OSnTi (space group P3m1) / HSE / density of states within about 0.2 eV of the Fermi level 0.328 states/eV per atom / mean Fermi velocity 6.024 10⁵ m/s
BaRh2Sn (space group R-3m), +1.5% uniaxial strain along [0001], other dimensions held / GGA-PBEsol (remark: without LO-TO splitting) / highest zone-center phonon 218 cm⁻¹
Ba2HN2 (space group C2/c) / r2SCAN+SOC / volume 21 Å³ per atom
hexagonal magnesium diboride / r2SCAN+D4 / density of states within about 0.4 eV of the Fermi level 0.218 states/eV per atom